Computed values

| Crystal | System | Theory | Remark | Result |
|---|---|---|---|---|
| Al(EtCp)I adsorbed on Al-terminated NiAl(100) | - | rev-vdW-DF2 | an adsorbate's ring lies on the surface, and has nearly left its metal | nearest-neighbor distance from adsorbate Al to surface Al 2.54 angstrom; shortest adsorbate-to-substrate C–Al bond distance 2.03 angstrom; shortest adsorbate-to-substrate I–Al bond distance 2.84 angstrom; longest C–C bond in the adsorbed species 1.57 angstrom; Al-C bond length of the adsorbed species 1.99 angstrom; Al-I bond length of the adsorbed species 2.74 angstrom |
| Al(N(CH3)2)3 adsorbed on Al-terminated RuAl(100) precovered with 1.9 chd per nm² | 1.61 nm² cell, chd: 1,3-cyclohexadiene | rev-vdW-DF2 | - | nearest-neighbor distance from adsorbate Al to surface Al 2.70 angstrom; shortest adsorbate-to-substrate Al–Ru bond distance 2.72 angstrom; shortest adsorbate-to-substrate N–Al bond distance 1.99 angstrom; max. Al-N bond length (adsorbate) 1.99 angstrom; max. C-N bond length (adsorbate) 1.47 angstrom |
| Al(CH3CH(CH2)CH3)(iPr-amd) adsorbed on Al-terminated Ni2Al3(10-11) | iPr-amd: N,N'-diisopropylacetamidinate | rev-vdW-DF2 | - | nearest-neighbor distance from adsorbate Al to surface Al 2.55 angstrom; shortest adsorbate-to-substrate C–Al bond distance 2.07 angstrom; shortest adsorbate-to-substrate N–Al bond distance 2.01 angstrom; max. Al-C bond length (adsorbate) 2.51 angstrom; longest C–C bond in the adsorbed species 1.54 angstrom; Al-N bond length of the adsorbed species 1.98 angstrom |